r2SCAN+U and PBEsol+U gives Ruddlesden-Popper Mn2Sr3O7 a frequency of the most intense IR-active phonon of 270 1/cm, an IR intensity of the most intense mode of 8001 km/mol, a total infrared intensity of 19626 km/mol and a largest ωLO among the polar modes of 688 1/cm.
r2SCAN+U and HSE06 predicts that ludwigite-type Ni2CrO5B has a frequency of the most intense IR-active phonon of 1226 1/cm, an IR intensity of the most intense mode of 1535 km/mol, a total infrared intensity of 6698 km/mol and a largest ωLO among the polar modes of 1357 1/cm.
r2SCAN+U and HSE06 gives VNb6Tl2Cl18 (#148) a frequency of the most intense IR-active phonon of 221 1/cm, an IR intensity of the most intense mode of 1028 km/mol, a total infrared intensity of 4035 km/mol and a largest ωLO among the polar modes of 350 1/cm.
r2SCAN+rVV10 and r2SCAN predicts that Ba2Mg2P3 (C2/m) has a frequency of the most intense IR-active phonon of 291 1/cm, an IR intensity of the most intense mode of 495 km/mol, a total infrared intensity of 3513 km/mol and a largest ωLO among the polar modes of 371 1/cm.
r2SCAN+U and HSE06 predicts that Nd2Co(SO4)2(TeO3)2 (P-1) has a frequency of the most intense IR-active phonon of 1167 1/cm, an IR intensity of the most intense mode of 2295 km/mol, a total infrared intensity of 14394 km/mol and a largest ωLO among the polar modes of 1228 1/cm.
r²SCAN predicts that ZnCu2SiSe3S (#8) has a frequency of the most intense IR-active phonon of 454 1/cm, an IR intensity of the most intense mode of 468 km/mol, a total infrared intensity of 1732 km/mol and a largest ωLO among the polar modes of 475 1/cm.
r2SCAN and HSE06 predicts that Ca2Ru2O7 (Ima2) has a frequency of the most intense IR-active phonon of 555 1/cm, an IR intensity of the most intense mode of 3663 km/mol, a total infrared intensity of 22955 km/mol and a largest ωLO among the polar modes of 820 1/cm.
r²SCAN predicts that La2O5Se (#7) has a frequency of the most intense IR-active phonon of 693 1/cm, an IR intensity of the most intense mode of 596 km/mol, a total infrared intensity of 6090 km/mol and a largest ωLO among the polar modes of 828 1/cm.